Simulation summary

| crystal | symmetry | system | theory | remark | formation energy E_f of the most favorable swap defect between two different elements [eV] |
|---|---|---|---|---|---|
| LaCo₂B₂ | I4/mmm, #139 | elements: metals | r²SCAN | - | 3.33 |
| Gd₃In | Pm-3m, #221 | - | r²SCAN | - | 1.63 |
| AgSbS | Pnma, #62 | - | r²SCAN | - | 1.95 |
| TaWN | P4/nmm, #129 | - | r²SCAN | - | 1.83 |
| SrCa₂As₂ | P-3m1, #164 | elements: metals | r²SCAN | - | 0.58 |
| YGaS₃ | Cmcm, #63 | elements: metals | r2SCAN+rVV10 | - | 2.11 |
| BaCaSi | Pnma, #62 | elements: metals | r²SCAN | - | 0.57 |
| HfMnPt6 | P4/mmm | - | r²SCAN | - | 0.24 |
| Mn₆FeCo₅ | Immm, #71 | - | r²SCAN | - | 0.10 |
| BaAl2Te4 | P4/nbm | - | r2SCAN+rVV10 | - | 4.38 |
| Y2Si3 | P-1 | - | r²SCAN | another defect is cheaper | 2.82 |
| Cu₂InAlS₄ | I-4, #82 | - | HSE06 | - | 0.11 |
| NiIrIn | C2/m | - | r²SCAN | - | 0.19 |
| LaGaTe2 | P21/m | - | r²SCAN | - | 0.85 |
| Ag₃CuS₂ | I4₁/a, #88 | - | r²SCAN | - | 0.33 |
| ScSi₃ | Cmcm, #63 | - | r²SCAN | - | 2.77 |